Computed values

We ran MACE-MPA-0+D3(BJ) (machine-learned potential) on BaMgS2 (Pnma) and found that its average volume per atom is 25.8 Å³/atom.

When a neutral Si monovacancy (site 3 of 3) in Fe4TiSi3 (P4/mmm) (supercell size: 32 atoms, reference: pure elements) is calculated with DFT (PBEsol), the formation energy is 3.00 eV.

When a Ni atom occupying a Pt lattice site in Rh7Pt (Fm-3m) (substituted fraction x = 1/4) is calculated with DFT (r2SCAN), the lattice parameter a is 7.611 Å, the average distance from the dopant site to its 12 nearest neighbors is 2.664 Å and the lattice volume change on a per-atom basis is -0.964 %.

We ran PET-OMAD-S (machine-learned potential) on a Hf atom occupying a Ta lattice site (12-fold site) in Ta7Cu6 (R-3m) (substituted fraction x = 1/28) and found that its substitutional energy is 0.05 eV.

We ran DFT (r2SCAN) on the (001) surface of NiBi2O6 (P42/mnm) (19.5 Å film) and found that its total magnetic moment per atom is 0.12 Bohr magnetons per atom.

When the (100) facet of Ba3Pd2Ga2 (Immm) (slab thickness = 6.5 Å) is calculated with PET-MAD-S 1.6 (machine-learned potential), the E_surf is 0.68 J/m².

We ran DFT (r2SCAN) on the (10-10) facet of AlTiSiN (P63mc) (slab thickness = 7.4 Å) and found that its distance between the top and bottom atomic planes of the slab is 7.887 Å.

We ran LDA (VWN) on the (001) facet of LaZrAs (P4/nmm) (slab thickness = 8.2 Å) and found that its near-Fermi-level density of states (DOS, window half-width ≈ 0.2 eV) is 1.420 states/eV per atom.

When the (001) facet of ZrCuGe (Pnma) (slab thickness = 14.6 Å) is calculated with DFT (PBEsol), the near-Fermi-level density of states (DOS, window half-width ≈ 0.2 eV) is 0.651 states/eV per atom.

We ran optB88-vdW on a freestanding sheet of VSe2 (P-6m2) (2-layer slab) and found that its near-Fermi-level density of states (DOS, window half-width ≈ 0.2 eV) is 0.318 states/eV per atom, its degree of spin polarisation around EF is -64.76 % and its largest atomic spin magnetic moment is 1.004 μB.

We ran LAK on Hf2V2SiGe (Cmcm) (remark: doubtful: it includes the strain energy of another functional's geometry) and found that its formation energy is -0.67 eV/atom.

We ran DFT (r2SCAN) on CoAu5In4 (Cm) and found that its formation energy is -0.10 eV/atom.